Calculated properties

compound, case, theory, remark, result
the reaction CF3CHO* → CF3CO* + H* on Ru(0001), -, optB88-vdW//rev-vdW-DF2, not checked against measurements, reaction energy (each species adsorbed separately) -0.26 eV
COH* → OH* + C* on Mo(110), -, optB88-vdW//rev-vdW-DF2, not checked against measurements, reaction energy (each species adsorbed separately) -1.47 eV
densified vitreous SiO2, "reaction Si-O + H2O → Si-OH + H-O of one molecule with one Si-O bond, mean over 3 typical bonds", PBE0-D3(BJ) on r2SCAN+rVV10 geometries, the same calculation in r2SCAN+rVV10 missed its lab check on reaction energies; the glass is a bond-switching model; at some sites the attacked bond doesn't fully break, "reaction energy (from the free gas and the empty glass, negative if favourable) 0.94 eV"